DFT results

crystal; space group; method; remark; result
BaAg2ZnSn; Imm2; r2SCAN; metallic, and in good metals electrons carry most of the heat; "bulk/shear modulus ratio 2.76; longitudinal elastic wave velocity (v_l) 3.33 km s⁻¹; v_t 1.65 km s⁻¹; average elastic wave velocity v_m 1.85 km s⁻¹; θ_D 188 K; minimum phonon thermal conductivity 0.43 W/(m K)"
perovskite CaOsO₃; -; r2SCAN; -; magnetic moment per atom 0.00 μ_B/atom
Ac2PuH8; Immm; r2SCAN; -; magnitude of m_s(Pu) with SOC 4.39 μB
Sc₂Mg₂Hf; I4/mmm; r2SCAN; -; "average atomic basin volume of scandium from Bader analysis 15.9 Å³; average atomic basin volume of magnesium from Bader analysis 24.9 Å³; average atomic basin volume of hafnium from Bader analysis 34.2 Å³"
C₁₂H₁₁ClN₂O; P2₁; r2SCAN+rVV10; -; VB1–VB2 splitting 0.01 eV
MnNiAs₂; Pmn2₁; r2SCAN; metallic, and in good metals electrons carry most of the heat; "bulk/shear modulus ratio 1.93; longitudinal elastic wave velocity (v_l) 4.48 km s⁻¹; v_t 2.48 km s⁻¹; average elastic wave velocity v_m 2.77 km s⁻¹; θ_D 331 K; minimum phonon thermal conductivity 0.85 W/(m K)"
PbMnPa₂O₈; Cmmm; r2SCAN; -; "electron effective mass along c 1.8 m0; conduction-band effective mass along b 2.5 m0; effective electron mass in the a direction 2.6 m0"
VMoRhPt; Pmmm; r2SCAN; -; "V 3d projected DOS at the Fermi level (states/eV per V atom) 0.74; Mo 4d projected DOS at the Fermi level (states/eV per Mo atom) 0.64; Rh 4d projected DOS at the Fermi level (states/eV per Rh atom) 0.30; Pt 5d projected DOS at the Fermi level (states/eV per Pt atom) 0.19"